Simulation summary

Q: What does transition-state theory on r²SCAN+rVV10 give for the reaction Si-CH3 + H2S → Si-SH + CH4 of one molecule with one Si-CH3 bond in amorphous porous organosilicate (SiCOH) with a 2:3 molar ratio of methyl groups to silicon (Si$_{27}$C$_{18}$O$_{45}$H$_{54}$ structural model) (at one 1.84 Å bond picked for a low transition state, with the attacked Si bonded to 3 O and 1 C, and the leaving C to 3 H and 1 Si at angles of 111°, 111° and 111° to the bond) (remark: not checked against measurements; the glass is a bond-switching model; no tunnelling or back reaction)?
A: The log10 of the prefactor in s⁻¹ (including the zero-point term, 900 °C) is 11.5.

Task: estimate the RPBE//r²SCAN+rVV10 result for the etch step (*O)2SiF(OH) + HF(g) + NH3(g) → (*O)2SiF2 + H2O(g) + NH3(g) (HF replacing OH, with NH3 as the proton's relay) on α-quartz SiO$_{2}$(0001) with a geminal silanol density of 9.7 nm⁻² (1.44 nm² cell) (remark: r2SCAN+rVV10 missed its lab check on barriers; a higher saddle may lie on the way; the saddle covers only a later part of the step; the saddle covers only part of the step; the saddle may be that of another motion).
Answer: reverse barrier (from the adsorbed products) 0.48 eV

Task: estimate the rev-vdW-DF2 result for the reaction Al(N(CH3)2)2* + ZrF4* → Al(N(CH3)2)2F* + ZrF3* on Al-terminated D023-ZrAl3(110) (remark: this method puts whole depositions too far uphill).
Answer: reaction energy (each species adsorbed separately) 0.40 eV

Q: What does binary-encounter-Bethe (BEB) theory on G0W0 levels//ωB97X-D3(BJ) give for gaseous Hf(OiPr)2 (name: diisopropoxohafnium) (remark: not checked against measurements)?
A: The total electron-impact ionization cross section at 8 eV is 0.952 Å², the total electron-impact ionization cross section at 10 eV is 1.98 Å², the total electron-impact ionization cross section at 12 eV is 3.22 Å², the total electron-impact ionization cross section at 15 eV is 5.88 Å², the total electron-impact ionization cross section at 20 eV is 11.6 Å² and the total electron-impact ionization cross section at 30 eV is 19.4 Å².

Task: estimate the r²SCAN on HSE06 geometries result for Ca on Hf's site next to W on Hf's site in monoclinic HfO2 [P21/c] (charge -2, spin 1, about C1 symmetry, nucleus: O with 2 Hf at 2.04 to 2.09 Å and 1 W at 2.07 Å, 2.07 Å from the atom with the most spin).
Answer: quadrupole coupling eQVzz/h of ¹⁷O -2.74 MHz and net spin on the atom (in its Voronoi cell) 0.081 electrons

Q: What does rev-vdW-DF2 give for MoO$_{2}$Cl$_{2}$ adsorbate on tetragonal MoSi$_{2}$(112) (Si termination) precovered with N(CH$_{3}$)$_{2}$ at 4.0 nm⁻² (1.24 nm² cell) (remark: this method missed its lab check on clean surfaces; the surface itself rearranges; it may split as it lands)?
A: The adsorption energy (negative if bound) is -2.66 eV.

Q: What does r²SCAN on HSE06 geometries give for the N$_{O}$-Ti$_{Zr}$ associate in monoclinic zirconium oxide (charge +2, spin 1/2, on the O site with 3 Zr at a mean 2.09 Å, about C1 symmetry, nucleus: Zr with 7 O at 2.07 to 2.28 Å, 3.12 Å from the atom with the most spin) (remark: not checked against measurements)?
A: The quadrupole coupling eQVzz/h of ⁹¹Zr is -40.2 MHz.

Task: estimate the r²SCAN+rVV10 with HSE06 band edges result for a Sc$_{Sb}$ center in stibnite antimony(III) sulfide [Pnma] (on the 4c site with 5 S neighbours at a mean 2.70 Å, with the pure elements as reservoirs) (remark: not checked against measurements).
Answer: formation energy with Fermi level in mid gap -4.11 eV and most stable charge with Fermi level in mid gap 0.00 e

Q: What does r2SCAN meta-GGA give for an In atom (bonded to 5 O; 3.50 Å from the defect) at an O vacancy (charge +2; the missing O was bonded to 3 Ga; nearest metals Ga at 1.9 Å, Ga at 2.1 Å, Ga at 2.4 Å, Ga at 3.1 Å and In at 3.3 Å) in a-InGaO (In:Ga = 1:2) (remark: such values missed their lab check, which had only other elements; a learned potential made the glass)?
A: The quadrupole coupling C_Q of ¹¹⁵In is 211 MHz and the field-gradient asymmetry η is 0.48.

Task: estimate the PBEsol (partly with r²SCAN force constants) + T-matrix result for a Mn$_{i}$ center in diamond (carbon) (charge +1) (remark: not checked against measurements; from a small supercell, whose images affect the defect strongly; rough, as a distortion around the defect is nearly unstable).
Answer: lowest resonant phonon-scattering frequency (sharp or broad, from the scattering phase shifts) 5.0 THz

Task: estimate the harmonic transition-state theory on optB88-vdW//rev-vdW-DF2 result for the surface reaction HCOOH(ads) → HCO(ads) + OH(ads) on PF$_{3}$-covered Ru(0001) (2.9 PF$_{3}$ per nm²) (1.02 nm² cell) (remark: the same calculation in rev-vdW-DF2 missed its lab check on clean surfaces' barriers; any barrier to entering the layer is left out).
Answer: log10 of the reaction probability per collision from the gas (300 °C, if the layer doesn't block it) -0.1

Task: estimate the HSE06-D3(BJ)//r²SCAN+rVV10 with a ωB97M-V cluster correction result for the etch step (*Si)(*SiH)2Si(OCH3) + HCl(g) → (*Si)(*SiH)SiCl(OCH3) + *SiH2 (HCl breaking the Si-Si chain bond) on Si(110), with one H on each top Si atom (1.25 nm² cell) (remark: r2SCAN+rVV10 missed its lab check on barriers).
Answer: activation barrier (from the adsorbed state) 1.73 eV, transition-state energy (relative to the separated reactants) 1.53 eV, reverse barrier 1.38 eV and overall barrier (largest rise from any state to a later one) 1.73 eV

Task: estimate the PBEsol ΔSCF on r²SCAN+rVV10 geometries result for an N atom (in C8H21N2Si; bonded to 2 C and Si) of reacted SiH2(NEt2)2 (split into C8H21N2Si (on N and Si) and H (on Si)) on bare β-Si3N4(0001) (coverage 0.67 per nm²) (remark: not checked against measurements; the surface is metastable, as it has a lower form; other products may be lower).
Answer: core-level N 1s binding-energy shift (relative to N bonded to 2 C and Si in gaseous SiH2(NEt2)2) 1.01 eV

Q: What does r2SCAN meta-GGA give for Cd migration by the interstitial mechanism in CoSi2 [Fm-3m]?
A: The Bader charge of Cd (at the transition state) is 0.05 e, the magnetic moment of Cd (at the transition state) is 0 μB, the relaxation volume (at the transition state) is 25.8 Å³, the shortest Cd-Si distance (at the transition state) is 2.40 Å and the shortest Cd-Co distance (at the transition state) is 2.53 Å.

Q: What does r2SCAN meta-GGA give for Y substituting for Ti in amorphous Ti$_{42}$Si$_{8}$N$_{50}$ (mean over sites) (remark: not checked against measurements; a learned potential made the glass)?
A: The substitution energy (against bulk Y and bulk Ti) is 0.27 eV.

Task: estimate the optB88-vdW//rev-vdW-DF2 result for scission of surface-bound CH$_{3}$OH into surface-bound CH$_{3}$ and OH on Ir(211) predosed with F to 12.8 atoms/nm² (1.09 nm² cell) (remark: the same calculation in rev-vdW-DF2 missed its lab check on clean surfaces' barriers; the barrier may be far too high, as the path may not begin at the reactant's lowest pose).
Answer: activation barrier from the adsorbed reactant 1.90 eV and energy of the transition state less that on the clean surface, both relative to the gas -0.31 eV